Computed values

Compound	Case	Method	Remark	Estimated kinetic energy of outward center-of-mass motion of escaped HfCl2O for a recoil of 14.53 eV [eV]	Estimated kinetic energy of outward center-of-mass motion of escaped HfCl2O for a recoil of 16.27 eV [eV]	Estimated kinetic energy of outward center-of-mass motion of escaped HfCl2O for a recoil of 27.12 eV [eV]
hydroxylated monoclinic HfO2(001), with 7.6 bridging OH per nm², then modified (OH replaced by Cl: 5.7 per nm²)	recoil ejection of HfCl from the surface, kick along the outward normal to the group HfCl as a whole with ligands that it shared with its neighbours, which has 4 Hf-O, 1 Hf-Cl and 1 Cl-Hf bonds to the surface and whose Hf lies 2.52 Å below the highest atom, 1.06 nm² cell at 0 K	r2SCAN molecular dynamics	not checked against measurements	0.54	2.46	12.73